When a Mn dopant on a Ti site (MnTi) (site 1 of 6) in Magnéli phase Ti$_{5}$O$_{9}$ (on 1 of 10 sublattice sites) is calculated with PBEsol+DMFT, the largest lasting moment of a d shell in the paramagnet is 4.722 μB and the largest instantaneous moment of a d shell is 4.753 μB.

We ran OFR2 on a slab model of the (0001) surface of Sc$_{2}$Ni$_{6}$Si (~11 Å thick, indexed on the ordered crystal's axes) and found that its density of states within about 0.2 eV of the Fermi level is 0.451 states/eV per atom.

We ran PBEsol on AgNiS$_{2}$(11$\bar{2}$0) surface [P6$_{3}$/mmc] (thickness t = 6.6 Å) and found that its density of states within about 0.2 eV of the Fermi level is 0.703 states/eV per atom.

We ran r²SCAN on a neutral K monovacancy (VK) (site 2 of 2) in K$_{2}$TlSbCl$_{6}$ [R3] (30-site supercell, all Δμ = 0 relative to the elemental phases) and found that its formation energy is 4.3 eV.

We ran HSE12s on ScAgZn2 [Fm-3m] and found that its computed band gap is 0.0 eV.

When HgSnBi$_{2}$(110) surface [Fm$\bar{3}$m] (thickness t = 8.1 Å) is calculated with r2SCAN+SOC (remark: doubtful), the density of states within about 0.2 eV of the Fermi level is 0.593 states/eV per atom.

We ran PBEsol on CaLaPt$_{2}$Ni$_{6}$B$_{2}$ [P6/mmm] and found that its density of states within about 0.4 eV of the Fermi level is 0.433 states/eV per atom.

When Rb5AgAs2 [R-3m] is calculated with LDA (remark: doubtful: the gap is so narrow that the bands may be inverted), the hole mass (harmonic mean over directions) is 1.096 m_e.

When Mg$_{2}$Nb$_{2}$O$_{7}$(010) surface [C2/m] (thickness t = 13.1 Å) is calculated with HSE06, the computed smallest direct gap is 5.253 eV.

When Sn substituting for Si in CoNi3Si8 [Fmmm] (1 in 16) is calculated with PET-OMAD-S (machine-learned potential), the substitution energy is 1.4 eV.

When ordered WSe$_{0.25}$S$_{1.75}$ [Cm] is calculated with OFR2 (remark: doubtful: it includes the strain energy of another functional's geometry), the energy of mixing from WSe2 and WS2 in the P63/mmc structure is 2.300 meV/atom.

When a neutral Ga-on-Se antisite in Cr2GaSe4 [Fd-3m] (28-atom cell) is calculated with r²SCAN, the mean outward shift of the defect site's first shell of neighbours is 0.081 Å and the largest shift of a host atom is 0.155 Å.

When NbRh2Zn [I4/mmm] is calculated with HSE06, the computed band gap is 0.0 eV.

When BaSr$_{3}$In$_{2}$Ga$_{2}$O$_{10}$ [P1] is calculated with PBEsol, the density is 5.791 g/cm³, the mean distance to the nearest neighbour is 2.082 Å, the lattice constant a is 5.786 Å, the lattice constant b is 6.048 Å, the lattice constant c is 8.658 Å and the mean distance from Ba to its 9 nearest neighbours is 2.864 Å.

When a Si dopant on a Ga site (SiGa) in Sc$_{3}$Rh$_{4}$Ga [R$\bar{3}$m] (on 1 of 4 sublattice sites) is calculated with PBEsol, the substitution energy is 0.0 eV.

When Ag$_{2}$CdSiS$_{3}$Te [Cm] is calculated with TM, the computed smallest direct gap is 0.901 eV.